Calculated properties

phenacite-type dilithium molybdate | r²SCAN | band gap Eg neglecting spin-orbit coupling (r2SCAN) 4.84 eV
SrPdP2O7 (Imma) | r2SCAN shifted to the HSE06 gap | theoretical absorption onset relative to the band gap 2.17 eV | lowest photon energy with direct absorption coefficient α_dir ≥ 10 μm⁻¹ 5.29 eV | direct optical absorption coefficient α at λ = 589 nm 0.00 per μm | theoretical maximum power conversion efficiency of a 0.5 μm thick solar cell from direct absorption 0.5 %
ordered Sr3SbAs0.5P0.5 (P2_1/c) | r2SCAN+rVV10 shifted to the HSE06 gap | theoretical absorption onset relative to the band gap 0.14 eV | lowest photon energy with direct absorption coefficient α_dir ≥ 10 μm⁻¹ 2.20 eV | direct optical absorption coefficient α at λ = 589 nm 5.3 per μm | theoretical maximum power conversion efficiency of a 0.5 μm thick solar cell from direct absorption 26.5 %
RbTmZnTe3 (Cmcm) | r2SCAN+rVV10 shifted to the HSE06 gap (remark: 4f levels left out) | theoretical absorption onset relative to the band gap 0.26 eV | lowest photon energy with direct absorption coefficient α_dir ≥ 10 μm⁻¹ 2.95 eV | direct optical absorption coefficient α at λ = 589 nm 0.00 per μm | theoretical maximum power conversion efficiency of a 0.5 μm thick solar cell from direct absorption 13.7 %
Ta2TeSe2 (P2_1/m) | r²SCAN | orbital-resolved DOS at EF for Ta 5d (eV⁻¹ per Ta atom) 0.72 | orbital-resolved DOS at EF for Te 5s (eV⁻¹ per Te atom) 0.004 | orbital-resolved DOS at EF for Te 5p (eV⁻¹ per Te atom) 0.16 | orbital-resolved DOS at EF for Se 4p (eV⁻¹ per Se atom) 0.13
Y4AsSe3 (Pm-3m) | r²SCAN | V/N 24 Å³/atom
Cr2P2O7 (C2/m) | r2SCAN+U | effective mass of holes at an angle of 3° to [10−1] 1.7 mₑ | effective hole mass parallel to b 8.8 mₑ | effective hole mass along a direction tilted 24° from the normal to the a–b plane 21 mₑ
BaSrNI (R-3m) | r2SCAN+rVV10 | Sr–N nearest-neighbor distance 2.68 Å | Ba–N nearest-neighbor distance 2.78 Å | Sr–I nearest-neighbor distance 3.44 Å | Ba–I nearest-neighbor distance 3.61 Å
Cs3K2AuBi2 (R-3m) | r2SCAN+rVV10 shifted to the HSE06 gap | no(589 nm) 3.30 | nc(589 nm) 4.94
Ca2Rh3CuGe4 (P-4m2) | r²SCAN | bulk elastic modulus 115 GPa
TlMg4Mn6O15 (R32) | r2SCAN+U | energy above the ground-state hull 0.0 meV/atom | mass per unit volume 5.06 g/cm3 | heat of formation with spin-orbit effects included -2.261 eV atom⁻¹
WAlGe (P3212) | r²SCAN | ωp 2.86 eV | RMS Fermi velocity 2.74 ×10⁵ m/s | ρλ 18.5 ×10⁻¹⁶ Ω m² | plasma frequency along the direction where it is lowest 2.38 eV | highest plasma frequency ωp in any direction 3.65 eV | product of bulk resistivity and mean free path (ρ0λ) along the optimal axis 12.8 ×10⁻¹⁶ Ω m²
FeNi2 (C2/m) | r²SCAN | ωp 6.43 eV | RMS Fermi velocity 4.76 ×10⁵ m/s | ρλ 7.50 ×10⁻¹⁶ Ω m² | plasma frequency along the direction where it is lowest 5.63 eV | highest plasma frequency ωp in any direction 7.62 eV | product of bulk resistivity and mean free path (ρ0λ) along the optimal axis 4.34 ×10⁻¹⁶ Ω m²
Y6PtSn2 (P-62m) | r²SCAN | orbital-resolved DOS at EF for Y 4d (eV⁻¹ per Y atom) 0.63 | orbital-resolved DOS at EF for Pt 5d (eV⁻¹ per Pt atom) 0.15 | orbital-resolved DOS at EF for Sn 5s (eV⁻¹ per Sn atom) 0.009 | orbital-resolved DOS at EF for Sn 5p (eV⁻¹ per Sn atom) 0.29
EuMg2Bi2 (P-3m1) | r2SCAN+rVV10 | europium 5d occupation number per atom 1.4 | europium 4f occupation number per atom 7.0 | Eu 4f-band center vs. VBM (occupied states) -0.26 eV | bismuth 6s occupation number per atom 1.7 | Bi 6s-band center vs. VBM (occupied states) -11.31 eV | bismuth 6p occupation number per atom 4.5
Ni4ZnAl3 (P4/mmm) | r²SCAN | DOS at EF 0.44 per eV per atom